Calculated properties

* zinc-blende gallium monoarsenide (space group F-43m): GGA-PBEsol lattice constant a 5.663 Å, density 5.291 g/cm³, mean distance to the nearest neighbour 2.452 Å; vs measured: a = 5.654 Å (zincblende), density 5.3 g/cm³ (298 K)